First-principles data

- ScRhIrSn (space group I-4m2, tetragonal): r2SCAN density of states at the Fermi level 0.23 per eV per atom